DFT-r2SCAN run on InCr₅V₆ in Immm, no. 71, in the unit cell of V₆Cr₅Al finished: mean nearest-neighbor separation = 2.469 angstrom, avg. NN distance at the In site (14 neighbors) = 2.747 angstrom
DFT-r2SCAN run on Bi₈AuAg in C222, no. 21, in the unit cell of AgAuSn₈ finished: mean nearest-neighbor separation = 2.903 angstrom, avg. NN distance at the Bi site (4 neighbors) = 2.974 angstrom